Calculated properties

r2SCAN+rVV10 run on HfTi2O6 (C2/m) finished: shear modulus = 50 GPa, Young's modulus = 139 GPa
r2SCAN+U run on lithium nickel vanadate (LiNiVO4) (Pnma, orthorhombic) finished: shear modulus = 54 GPa, Young's modulus = 137 GPa